Simulation summary

Within r2SCAN+rVV10, PdAs2S4 [C2/m] is found to have a density of 3.80 g/cm3, a formation energy with respect to competing phases of 72 meV/atom and a cohesive energy per atom of 3.46 eV per atom.
the Ti-Nb-Ni compound TiNbNi2 [P-3m1, no. 164] was studied in r²SCAN, where its density equals 7.86 g/cm3, its formation energy with respect to competing phases equals 39 meV/atom, its cohesive energy per atom equals 5.40 eV per atom and its total density of states (TDOS) at E_F equals 0.89 per eV per atom.
Within r²SCAN, B2O3 (boron oxide) [Cc, no. 9] is found to have a shear modulus of 164 GPa and an E of 381 GPa. In experiments on B2O3 (amorphous), the Young's modulus is 17 GPa. In experiments on B2O3 (amorphous, glass), the shear modulus is 6.7 GPa (ultrasonic).
Ge2MoO7 [P21/m, no. 11] was studied in r2SCAN+rVV10, where its V/N equals 12.5 Å³ per atom.
erbium hafnium zinc silicide (ErHfZnSi2) [C2/m, no. 12] was studied in r²SCAN, where its density equals 8.65 g/cm3, its formation energy with respect to competing phases equals 53 meV/atom and its total density of states (TDOS) at E_F equals 0.40 per eV per atom.
Within r2SCAN+rVV10, SiP (silicon phosphide) [P-3, no. 147] (ISPIN = 1) is found to have a density of 2.34 g/cm3 and a cohesive energy per atom of 4.29 eV per atom. Measurements on SiP (Cmc21) find a density of 2.4 g/cm³ (powder).
ilmenite-type TiSnO3 [R-3] was studied in r²SCAN, where its shear modulus equals 24 GPa and its E equals 57 GPa.
Within r²SCAN, barium lutetium oxide (Ba2LuO5) [P-1, no. 2] (remark: the magnetic order is undecided) is found to have a maximum local magnetic moment of 0.30 μ_B, a spontaneous magnetization of 0.00 T and an energy gain of the FM state over the most stable alternative spin configuration of -1 meV per magnetic atom.
Within PBEsol, the (210) surface plane of Ti-Nb-Co-Al compound Ti3NbCo8Al4 [Pm-3m, no. 221] is found to have a surface formation energy of 2.80 J/m².
Within r2SCAN+U, copper beryllium oxide (CuBeO2) [Pna21, no. 33] is found to have a B_0 of 177 GPa.
Within r2SCAN+U, bismuth copper oxide (BiCuO3) [R3c, no. 161] is found to have a V/N of 11.8 Å³ per atom.
Within PBEsol, barium osmium oxide (BaOsO3) [P63/mmc, no. 194] is found to have a formation energy from the elements of -1.83 eV per atom.